SnPb2CdTe4 [P2/m, No. 10] by PBEsol -> shear modulus (Hill average) 21.96 GPa, Young's modulus (Hill average) 57.15 GPa, energy of mixing from Pb3CdTe4 and Sn3CdTe4 in the Cmmm structure -2.233 meV/atom, Poisson's ratio (Hill average) 0.301, longitudinal speed of sound in a polycrystal 3.155 km/s, transverse speed of sound in a polycrystal 1.682 km/s